Formula, Symmetry, Method, Result
pyrochlore Y2Ge2O7, Fd-3m, HSE06, calculated band gap 5.28 eV
KSn2I5, I4/mcm, r2SCAN+rVV10, density-of-states mass of the electrons 0.85 mₑ; electron mass in the lightest direction 0.21 mₑ; electrons' distance to the next band at their edge 0.64 eV; density-of-states mass of the holes 4.80 mₑ; hole mass in the lightest direction 1.42 mₑ; hole mass in the heaviest direction 2.50 mₑ
B1 BaTe, -, HSE06, calculated band gap 2.30 eV
ZnScAlO4, R3m, r2SCAN, magnetic moment 0.00 μB per atom
LiMgIn2, P4/mmm, r2SCAN, formation energy -0.24 eV per atom
Pd2MnSn, Fm-3m, "r2SCAN, from the Fermi surface", mean plasma frequency 6.80 eV
Bi2SbTeI, R3m, rev-vdW-DF2, formation energy -0.12 eV per atom
CaPdBi, F-43m, PBEsol, phonon-limited resistivity at 300 K along the best direction 28.55 μΩ cm; ratio of the highest to the lowest resistivity by direction 1.00; phonon-limited resistivity at 77 K by Ziman's formula 5.91 μΩ cm; rise of the phonon-limited resistivity with temperature at 300 K 0.34 % per K; Drude lifetime of the electrons at 300 K 8.6 fs; plasma energy in PBEsol 4.46 eV
Li3La3W2O12, P1, r2SCAN, magnetic moment 0.00 μB per atom
Pt5GeP, P4/mmm, "r2SCAN, for the best-conducting or the mean polarisation", energy of the lowest plasmon for the best-conducting or the mean polarisation 19.11 eV
CaLaO(BO3), P-62m, r2SCAN, formation energy -3.25 eV per atom
Cs2BiAuBr6, Fm-3m, r2SCAN+rVV10, magnetic moment 0.00 μB per atom
Ni4Ge3P9, R3, r2SCAN, "spin polarisation of the current, negative for the minority spin 0.0 %; lowest plasma frequency of any direction 1.80 eV; highest plasma frequency of any direction 2.22 eV; resistivity times mean free path 32.8 10⁻¹⁶ Ω m²; resistivity times mean free path, along the best axis 25.6 10⁻¹⁶ Ω m²; resistivity times mean free path, along the worst axis 38.2 10⁻¹⁶ Ω m²"
Ti3In, Pm-3n, isotropic Eliashberg theory in r2SCAN, superconducting temperature by isotropic Eliashberg theory in r2SCAN 3.0 K
double perovskite Ba2InSbO6, -, r2SCAN, electron effective mass 0.22 electron masses
LiMgPdSn-type MnFeCoSi, -, r2SCAN+rVV10, volume 10.7 Å³ per atom
M'-YTaO4, -, HSE06, magnetic moment 0.00 μB per atom
ScVN2, P6_3/mmc, HSE06, calculated least direct gap 0.59 eV
Gd2SnS2I4, P-3m1, r2SCAN+rVV10, formation energy -1.54 eV per atom
LiZn2BO4, Pmn2_1, r2SCAN, density-of-states mass of the electrons 0.41 mₑ; electron mass in the lightest direction 0.40 mₑ; electron mass in the heaviest direction 0.43 mₑ; electrons' distance to the next band at their edge 3.38 eV; density-of-states mass of the holes 2.38 mₑ; hole mass in the lightest direction 1.68 mₑ
Na2BiCuBr6, R3, r2SCAN+rVV10, volume 29.5 Å³ per atom
Sr2(CO3)(SeO3), P2_1/m, PBEsol, formation energy -2.15 eV per atom
Rh3Te4, C2/m, r2SCAN+rVV10, formation energy -0.43 eV per atom
laitakarite (Bi4Se3), -, optB86b-vdW, density 8.35 g/cm³; energy above competing phases 0 meV/atom; states at Fermi level 0.06 per eV per atom